Calculations on MgPb2N6C6O6 (space group R-3) with HSE06 yield a volume of 11.0 Å³/atom.

Calculations on Ni2CuMo (space group I-4m2) with PBEsol yield a volume of 11.8 Å³/atom.

Calculations on SrAu2Te2 (space group P-3m1) with r2SCAN+D3(BJ) yield a volume of 29.4 Å³/atom.

With PET-MAD-S 1.6 (machine-learned potential), we obtain for Sr3Ba3AsP2Br3 (space group Cm) a volume of 35.1 Å³/atom.